With HSE06 + SOC, we obtain for ScPSe<sub>4</sub> (P-1) an equilibrium electron-hole pair density of the undoped crystal at 900 K of 5.4e+15 per cm³. With DFT (r2SCAN), we obtain for Ba<sub>8</sub>Zr<sub>3</sub>Sb<sub>4</sub>O<sub>24</sub> (I4/mmm) (for T = 300 K) a phononic part of the thermal conductivity of 4.0 W/m·K, a κ<sub>L</sub> (isotopically pure) of 4.0 W/m·K, a polycrystalline lattice thermal conductivity (100 nm grain size) of 2.8 W/m·K, a lattice heat diffusivity of 1.7 mm²/s, a volumetric heat capacity at constant volume of 2.30 MJ/(m³ K) and a heat-capacity-weighted mean anharmonic linewidth relative to frequency (%) of 1.9. With r2SCAN+rVV10, we obtain for K<sub>3</sub>AsSe<sub>3</sub> (P2<sub>1</sub>3) a square root of the per-axis mean-square displacement (MSD) of K at 0 K of 0.068 Å, a square root of the per-axis mean-square displacement (MSD) of As at 0 K of 0.050 Å and a square root of the per-axis mean-square displacement (MSD) of Se at 0 K of 0.053 Å. Calculations on SrVO2(PO4) (P21/c) (at 300 K) with DFT (r2SCAN) yield an a-axis lattice thermal conductivity of a single 100 nm grain of 1.4 W/m·K, an intragrain lattice thermal conductivity along b for a grain size of 100 nm of 1.9 W/m·K and a κ<sub>L</sub> ∥ c (within one 100 nm grain) of 2.0 W/m·K. With r2SCAN + SOC, we obtain for electrons in BiInO2 (P63/mmc) (remark: The undoped crystal's own electrons and holes change the coefficient by 10 μV/K or more up to 10²¹ per cm³ at 300 K, up to 10²¹ at 600 K and up to 10²¹ at 900 K, and the second set's often at heavier doping and lower temperature too. Those values, of which some even have their sign reversed, hang on the overlap, and on giving electrons and holes the same relaxation time. r2SCAN can close a real gap) a thermoelectric power (TEP) at 300 K with doping of 1e+18 per cubic centimetre of 0 μV/K, a thermoelectric power (TEP) at 300 K with doping of 1e+19 per cubic centimetre of 0 μV/K, a thermoelectric power (TEP) at 300 K with doping of 1e+20 per cubic centimetre of 1 μV/K and a thermoelectric power (TEP) at 300 K with doping of 1e+21 per cubic centimetre of 2 μV/K. Calculations on wurtzite ZnO (P63mc) with DFT (r2SCAN) yield a specific heat capacity at 300 K of 0.494 J/g·K. Calculations on Ba<sub>2</sub>ZnSc(BO<sub>3</sub>)<sub>3</sub> (P-1) (for T = 600 K) with DFT (r2SCAN) yield a phononic part of the thermal conductivity of 1.4 W/m·K, a κ<sub>L</sub> (isotopically pure) of 1.5 W/m·K, a polycrystalline lattice thermal conductivity (100 nm grain size) of 1.2 W/m·K, a lattice heat diffusivity of 0.52 mm²/s, a volumetric heat capacity at constant volume of 2.75 MJ/(m³ K) and a heat-capacity-weighted mean anharmonic linewidth relative to frequency (%) of 5.3. With HSE06 + SOC, we obtain for n-type conduction in Hf<sub>2</sub>TeS<sub>6</sub> (C2/m) a maximum power factor per unit relaxation time (PF/τ) at 300 K of 8.2 ×10¹⁰ W/(m K² s), a maximum power factor per unit relaxation time (PF/τ) at 600 K of 20 ×10¹⁰ W/(m K² s) and a maximum power factor per unit relaxation time (PF/τ) at 900 K of 37 ×10¹⁰ W/(m K² s).